Computed values

Q: What does HSE12 give for a (10-10) film of K2AlF6 (about 10 Å thick (on the ordered crystal's own axes), with Cs for the outermost K)?
A: The electron work function is 7.9 eV.

Task: estimate the optB88-vdW result for Sb incorporated on the S sublattice (Sb_S) (site 3 of 9) in a sheet of Hf₃Zr₂S₉Te (1 in every 18 substituted) (remark: doubtful).
Answer: electron work function 5.6 eV

Q: What does DFT-PBEsol give for As incorporated on the S sublattice (As_S) (site 2 of 3) in a sheet of HfPt₂S₃Se₃ (1 in every 9 substituted) (remark: doubtful)?
A: The electron work function is 5.5 eV.

Q: What does r2SCAN+D3(BJ)-ATM give for a (101̄0) slab of Mg₃Pt₂PdGa₃ [P6̄2m, No. 189] (d_slab = 18.1 Å)?
A: The electron work function is 3.9 eV.